## Cu2Ca2NAs [P-6m2]
r2SCAN results
density of states within about 0.2 eV of the Fermi level: 0.086 states/eV per atom

## Au3AgPd6Sb2 [Cm]
PBEsol results
volume: 16 Å³/atom

## InGaTe [P3m1]
vdW-DF3-opt2 results
density of states within about 0.2 eV of the Fermi level: 0.261 states/eV per atom
mean Fermi velocity: 7.241 10⁵ m/s

## rhombohedral tungsten disulfide, +1.2% biaxial strain in the (0001) plane
PET-MAD-S 1.6+D3(BJ) (machine-learned potential) results
energy relative to the unstrained cell: 4.915 meV/atom
mean in-plane stress, positive in tension: 3.778 GPa